Crystal, Space group, Case, Functional, Remark, Result
the reaction CH2C* → CHC* + H* on Si-terminated CoSi2(111), -, -, harmonic transition-state theory on RPBE//rev-vdW-DF2, -, "log10 of the forward rate constant in s⁻¹ (200 °C) -0.8; log10 of the forward rate constant in s⁻¹ (300 °C) 1.4; log10 of the forward rate constant in s⁻¹ (400 °C) 3.0; log10 of the backward rate constant in s⁻¹ (300 °C, per site at unit coverages) 3.2"
amorphous InGaZnO4 with a low mass density of 5.24 g cm⁻³, -, "Zn atom (bonded to 4 O; 3.37 Å from the defect) at an O vacancy (charge 0; the missing O was bonded to 1 In, 1 Ga and 1 Zn; nearest metals Ga at 1.5 Å, In at 1.9 Å, Zn at 3.0 Å, Zn at 3.4 Å and Zn at 3.7 Å)", HSE06 on r²SCAN geometries, such values missed their lab check; a learned potential made the glass, quadrupole coupling C_Q of ⁶⁷Zn -16.1 MHz
non-crystalline HfO2 with 6.7 surface OH groups per square nanometer, -, "reaction C3H9OSi* + H* → C3H10OSi at a full inhibitor layer of (dimethylamino)trimethylsilane (bound by SiMe3(NMe2) + H* → SiC3H9* + C2H7N; 2.5 per nm²), 1.19 nm² cell", transition-state theory on HSE06-D3(BJ)//r²SCAN+rVV10, r2SCAN+rVV10 missed its lab check on layers' densities and losses; one patch of a glass that a learned potential made, Arrhenius activation energy of the forward reaction (250 °C) 0.70 eV; log10 of the rate constant of the forward reaction in s⁻¹ (250 °C) 5.7; Arrhenius activation energy of desorption of the gaseous product (250 °C) 1.45 eV; log10 of the rate constant of desorption of the gaseous product in s⁻¹ (250 °C) 4.5
θ-CuAl2, I4/mcm, "(110) top surface, current in that plane and perpendicular to [001], single crystal with fully diffuse surfaces", r²SCAN + a Boltzmann size-effect model, not checked against measurements; its bulk resistivity comes from a calculation that missed its lab check, square-wire resistivity at 295 K (5 nm wide) 25.4 μΩ cm; square-wire resistivity at 295 K (10 nm wide) 15.4 μΩ cm; square-wire resistivity at 295 K (20 nm wide) 10.3 μΩ cm
I_Ru in Ru(10-10) (site depth 0.7 Å), -, I relaxes off the site, RPBE on rescaled rev-vdW-DF2 geometries, the same calculation in rev-vdW-DF2 missed its lab check on pure metals, "substitution energy (I taken from gaseous HI minus ½ H2, Ru returned to solid Ru) -0.89 eV; segregation energy (from the like site 4.6 Å deep, negative if this site is favored) -5.13 eV"
asymmetric 61.9° grain boundary (1 -5 5)/(-7 -1 1) (Σ17) in fluorite AuAl2, -, -, LAK + Landauer transport, the same calculation in r2SCAN missed its lab check on pure metals' clean boundaries, specific resistance 1.30 fΩ m²; mean electron reflection probability (incident from the (1 -5 5) grain) 48.5 %; mean electron reflection probability (incident from the (-7 -1 1) grain) 49.2 %; Landauer conductance per area 0.3748 ×10¹⁵ S/m²
a free-standing (101) film of 8 cation layers cut from polar orthorhombic (Pca21) ZrO2, -, "polar axis c, at -3% biaxial strain, with 1 × (OH⁻ added on the positive face and H⁺ added on the negative face) per 35 Å² cell", r²SCAN+rVV10, not checked against measurements; sensitive to the arrangement of H, vacuum level at the polarization's positive face minus that at its negative face -0.07 eV
titanium trialuminide, "I4/mmm, #139", "lanthanum diffusion via vacancies, on Al's site, paired with a vacancy of Al", r2SCAN, not checked against measurements; activation energies built on it missed their lab check, migration barrier (within the (001) plane) 2.18 eV; upper bound on the migration barrier (in all three dimensions) 2.76 eV; top of the highest hop in which the guest moves (above the lowest guest-vacancy pair) 2.18 eV
non-crystalline SiO2 with 4.1 surface OH groups per square nanometer, -, "reaction O-H* + MoCl5 → O-MoCl4* + HCl at a full inhibitor layer of butyltrihydroxysilane (bound by Si(nBu)(OH)3 + H* → SiC4H11O2* + H2O; 2.8 per nm²), 1.45 nm² cell", HSE06-D3(BJ)//r²SCAN+rVV10, not checked against measurements; one patch of a glass that a learned potential made; the slab has a lower form, "transition-state energy (relative to the separated reactants) 0.58 eV; activation barrier (from the adsorbed state) 1.72 eV; shift of the transition-state energy by the inhibitor (inhibited less uninhibited surface, each at its best site) 1.09 eV; reaction energy (from the separated reactants to the adsorbed products) 0.19 eV; reaction energy (from the separated reactants to the separated products) -0.07 eV"
SiMe3(OH) adsorbed on bare RuAl(110), -, "coverage 1.00 per nm², intact", vdW-DF2, the same calculation in r2SCAN+rVV10 missed its lab check, adsorption energy (negative if bound) -0.66 eV
the gas-phase dissociative electron attachment e⁻ + BCl3(NHMe2) → BCl2(NHMe2)⁻ (as loosely held pieces) + Cl, -, -, B2GP-PLYP-D3(BJ)//ωB97X-D3(BJ), not checked against measurements, thermochemical threshold energy at 0 K 4.74 eV
the gas-phase dissociative ionization e⁻ + SeH → Se + H⁺ + 2 e⁻, -, -, ωB97M-V//ωB97X-D3(BJ), not checked against measurements, thermochemical threshold energy at 0 K 16.65 eV
gaseous AsH2Cl, -, -, PBE0-D3(BJ), -, dipole moment 1.95 D; HOMO energy -7.90 eV; calculated HOMO-LUMO gap 6.37 eV; zero-point energy 43.5 kJ/mol; standard entropy at 298 K 269 J/(mol K); harmonic wavenumber of the strongest infrared band 2190 cm-1
layered hexagonal (held flat) GaN with B on 8.33% of the cation sites, -, "stress-free, one quasi-random Ga44B4N48 cell", HSE06 on r²SCAN+rVV10 geometries, not checked against measurements, energy relative to the wurtzite phase 431.9 meV per formula unit
amorphous indium gallium zinc oxide with an atomic ratio of In:Ga:Zn = 3:1:2, -, "O atom (bonded to 3 In and 1 Zn at 2.09 to 2.16 Å), defect-free, quenched sample 7", HSE06 on r²SCAN geometries, such values missed their lab check; a learned potential made the glass, quadrupole coupling C_Q of ¹⁷O 3.24 MHz
W on Ga's site with added F near the interface of amorphous SiO2 on amorphous InGaZnO4 (model 2), -, 2.5 Å into the amorphous InGaZnO4 from interface 1, HSE06, one site in one model; includes a wider rearrangement of the stack; not checked against measurements, binding energy (positive if bound) relative to a free F atom (charge +2 before and after) 4.73 eV; binding energy (positive if bound) relative to a free F atom (Fermi level at the VBM of amorphous InGaZnO4) 1.77 eV; binding energy (positive if bound) relative to a free F atom (Fermi level at mid-gap of amorphous InGaZnO4) 3.08 eV; binding energy (positive if bound) relative to a free F atom (Fermi level at the CBM of amorphous InGaZnO4) 4.42 eV